Calculated properties

Rh<sub>4</sub>Sc (C2/m, no. 12), substitutional Lu impurity at the Sc site (Lu<sub>Sc</sub>), 1 in 6 by r2SCAN+SOC -> energy of substitution 0.31 eV
pyrite-type magnesium dioxide, substitutional Be impurity at the Mg site (Be<sub>Mg</sub>), 1 in 16 by optB88-vdW (remark: doubtful: it includes the strain energy of another functional's geometry) -> energy of substitution 1.64 eV
HfPd2Cu (Pmmn), Zr substituting for Hf, 1 in 8 by PBEsol -> energy of substitution 0.07 eV
Pd<sub>9</sub>Mg<sub>2</sub>Ca (P4/mmm, no. 123), substitutional Pb impurity at the Mg site (Pb<sub>Mg</sub>), 1 in 4 by LDA (remark: doubtful: it includes the strain energy of another functional's geometry) -> energy of substitution 0.81 eV
Mg4Pd2Ag3 (P-3m1), Cd substituting for Mg (next to 7 Ag, 4 Mg and 3 Pd), 1 in 16 by SevenNet-l3i5 (machine-learned potential) -> energy of substitution 0.39 eV
luzonite Cu<sub>3</sub>AsS<sub>4</sub>, substitutional Sn impurity at the Cu site (Sn<sub>Cu</sub>) (site 1 of 2), 1 in 12 by HSE06 (remark: doubtful: it includes the strain energy of another functional's geometry) -> energy of substitution 1.73 eV
Mg3Cd3S4Te2 (P3m1), Bi substituting for Te (next to 1 Cd and 3 Mg), 1 in 8 by PBEsol -> energy of substitution 2.14 eV
Mo<sub>2</sub>NbSe<sub>2</sub>Te<sub>4</sub> (P3m1, no. 156), substitutional Sb impurity at the Te site (Sb<sub>Te</sub>) (site 3 of 4), 1 in 16 by r2SCAN+rVV10 -> energy of substitution 1.25 eV
Cu2HgSiSe4 (Pmn21), Te substituting for Hg, 1 in 4 by N12 (remark: doubtful: it includes the strain energy of another functional's geometry) -> energy of substitution 1.66 eV
YBaB<sub>12</sub> (P4/mmm, no. 123), substitutional Ga impurity at the B site (Ga<sub>B</sub>) (site 1 of 3), 1 in 24 by r2SCAN+rVV10 (remark: doubtful: it includes the strain energy of another functional's geometry) -> energy of substitution 2.56 eV
Ni<sub>2</sub>MoSi<sub>2</sub> (P4/mbm, no. 127), substitutional Zn impurity at the Si site (Zn<sub>Si</sub>), 1 in 12 by r2SCAN -> energy of substitution 0.99 eV
δ-Ni<sub>2</sub>Al<sub>3</sub>, substitutional Sb impurity at the Al site (Sb<sub>Al</sub>) (6-fold site), 1 in 18 by PBEsol (remark: doubtful) -> energy of substitution 1.21 eV
Ti<sub>2</sub>Sr<sub>2</sub>AsSbOF<sub>2</sub> (I4mm, no. 107), substitutional N impurity at the O site (N<sub>O</sub>), 1 in 4 by MACE-MPA-0 (machine-learned potential) -> energy of substitution 2.50 eV
tantalum disilicide (TaSi<sub>2</sub>) (P3<sub>1</sub>12, no. 151), substitutional Ag impurity at the Ta site (Ag<sub>Ta</sub>), 1 in 9 by r2SCAN-L -> energy of substitution 3.98 eV
Heusler AlCu<sub>2</sub>Ti, substitutional Hg impurity at the Al site (Hg<sub>Al</sub>), 1 in 8 by r2SCAN -> energy of substitution 1.11 eV
ordered Ga<sub>0.625</sub>Al<sub>0.375</sub>P<sub>0.625</sub>As<sub>0.375</sub> (Pm, no. 6), substitutional S impurity at the P site (S<sub>P</sub>) (site 5 of 5), 1 in 10 by PBEsol -> energy of substitution 0.15 eV
Pt<sub>2</sub>IrBa<sub>6</sub> (R-3, no. 148), substitutional Cu impurity at the Ir site (Cu<sub>Ir</sub>), 1 in 4 by r2SCAN -> energy of substitution 0.49 eV
silicon dioxide (SiO<sub>2</sub>) (I-42d, no. 122), substitutional Cd impurity at the Si site (Cd<sub>Si</sub>), 1 in 16 by PBEsol+D3(BJ) (remark: doubtful: it includes the strain energy of another functional's geometry) -> energy of substitution 10.65 eV
Pd<sub>2</sub>Pt<sub>5</sub>Sc (C2/m, no. 12), substitutional Ni impurity at the Pt site (Ni<sub>Pt</sub>) (next to 8 Pt and 4 Sc), 1 in 20 by PET-OMat-S (machine-learned potential) -> energy of substitution 0.48 eV
Ag<sub>3</sub>SbF<sub>12</sub> (P-1, no. 2), substitutional Cl impurity at the F site (Cl<sub>F</sub>) (site 2 of 6), 1 in 24 by SevenNet-l3i5 (machine-learned potential) -> energy of substitution 1.27 eV
Sr<sub>2</sub>Ba<sub>2</sub>Sb<sub>2</sub>O (I4/mmm, no. 139), substitutional Bi impurity at the Sb site (Bi<sub>Sb</sub>), 1 in 10 by PET-OMAD-S (machine-learned potential) -> energy of substitution 0.28 eV
Pt<sub>3</sub>NaO<sub>4</sub> (Pm-3n, no. 223), substitutional P impurity at the O site (P<sub>O</sub>), 1 in 16 by r2SCAN -> energy of substitution 2.23 eV
Cu<sub>2</sub>LiSi (Fm-3m, no. 225), substitutional Fe impurity at the Cu site (Fe<sub>Cu</sub>), 1 in 16 by r2SCAN -> energy of substitution 0.35 eV
Ga<sub>4</sub>In<sub>3</sub>AsSb<sub>6</sub> (Cm, no. 8), substitutional S impurity at the Sb site (S<sub>Sb</sub>) (site 1 of 6), 1 in 18 by r2SCAN (remark: doubtful) -> energy of substitution -0.64 eV
RuAl2 (I4/mmm), Ni substituting for Al, 1 in 18 by PBEsol (remark: doubtful) -> energy of substitution 1.20 eV
double perovskite CoPb<sub>2</sub>TeO<sub>6</sub> (C2/m, no. 12), substitutional Ni impurity at the Co site (Ni<sub>Co</sub>), 1 in 4 by HSE06 (remark: doubtful: it includes the strain energy of another functional's geometry) -> energy of substitution 0.29 eV
PdZrSi (Pnma, no. 62), substitutional Nb impurity at the Zr site (Nb<sub>Zr</sub>), 1 in 8 by r2SCAN -> energy of substitution 1.09 eV
Al<sub>4</sub>CuRh<sub>3</sub> (Pmmm, no. 47), substitutional Li impurity at the Cu site (Li<sub>Cu</sub>), 1 in 4 by optB86b-vdW (remark: doubtful: it includes the strain energy of another functional's geometry) -> energy of substitution -0.05 eV
cubic Laves phase Cr<sub>2</sub>Ta, substitutional Sc impurity at the Ta site (Sc<sub>Ta</sub>), 1 in 8 by LDA (remark: doubtful: it includes the strain energy of another functional's geometry) -> energy of substitution 0.34 eV
RhPdSe<sub>3</sub> (R-3, no. 148), substitutional Nb impurity at the Rh site (Nb<sub>Rh</sub>), 1 in 6 by optB88-vdW (remark: doubtful: it includes the strain energy of another functional's geometry) -> energy of substitution -0.66 eV
dipalladium silicide (Pd<sub>2</sub>Si) (P31m, no. 157), substitutional Bi impurity at the Pd site (Bi<sub>Pd</sub>) (4-fold site), 1 in 18 by r2SCAN-L (remark: doubtful: it includes the strain energy of another functional's geometry) -> energy of substitution 3.70 eV
L12 trinickel aluminide, substitutional Au impurity at the Al site (Au<sub>Al</sub>), 1 in 8 by PET-OMat-S (machine-learned potential) -> energy of substitution 2.40 eV